Crystal & System & Method & Remark & Segregation energy from the film's middle (negative if favorable) [eV per Be] \\
\hline
slab model of the monoclinic HfO2 (-111) surface (P21/c, free-standing, 6 cation layers) & adsorbate-free, 1 Be substituted for Hf and 1 O removed per 44 Å² cell, Be at surface cation sites & PBEsol on r2SCAN+rVV10 geometries & the same calculation in r2SCAN+rVV10 missed its lab check & -1.971 \\